## Pb2Zr7Sc4B20 (P-6m2)
DFT (r2SCAN) results
magnetization M: 0.00 μB/atom

## Cr5Al4Se12 (P2/m)
r²SCAN+U+rVV10 results
cell volume per atom: 22.4 Å³ per atom

## ScCoGa (Pnma)
DFT (PBEsol) results
incompressibility: 124 GPa

## ordered Mg0.5Zn0.5Sn0.5Ge0.5N2 (1 0 0) (Pc)
DFT (r2SCAN) results
surface energy: 1.78 J/m2

## SrZr2CN2 (P-3m1)
DFT (r2SCAN) results
density: 6.10 g/cm³
cohesive energy (E_coh): 6.40 eV atom⁻¹
DOS at EF: 0.07 per eV per atom

## Ge2Si13 (P2_1/m)
hybrid DFT (HSE06) results
formation energy from the elements: 0.02 eV atom⁻¹

## AlFe2Mn2WVSi (1 0 1) (P-4m2), non-spin-polarized
DFT (r2SCAN) results
surface energy: 3.64 J/m2

## KNa2Cu3P2 (R-3m)
DFT (r2SCAN) results
shear modulus: 25 GPa
Young's modulus E: 61 GPa

## Hf16Mg16PN31 (1 1 0) (Fmm2)
DFT (r2SCAN) results
surface energy: 2.28 J/m2

## Li3VO4 (Pmn21)
DFT (r2SCAN) results
density: 2.69 g/cm³
energy relative to competing phases: -154 meV per atom
cohesive energy (E_coh): 5.15 eV atom⁻¹

## Sn2Zr (11-21) (P6_222)
RPBE results
ΔE_N (RPBE): -1.03 eV

## Sc2CI (P6_3/mmc), face: (0 0 1)
r²SCAN+rVV10 results
proportion of the equilibrium crystal habit covered by {0001} faces: 42 %

## InZn3CuS5 (P1)
DFT (r2SCAN) results
cell volume per atom: 20.2 Å³ per atom

## Y3CaSb4S12 (1 0 0) (Pm)
r²SCAN+rVV10 results
surface energy: 0.54 J/m2

## Ba3Sc2O5F2 (I4/mmm)
DFT (r2SCAN) results
average surface energy of the equilibrium crystal shape: 0.57 J/m2
proportion of the equilibrium particle surface occupied by the dominant facet type: 58 %
flatness of the crystal's equilibrium form: 2.8
elongation of the crystal's equilibrium form: 1
sphericity Ψ of the equilibrium particle shape: 0.75
ΔEf (5 nm particle): -3.567 eV atom⁻¹

## Ta16AuZn7O48 (C2/m)
r²SCANh results
remark: the magnetic order is undecided
largest atom-resolved magnetic moment: 0.53 μB
magnetisation μ0M: 0.01 T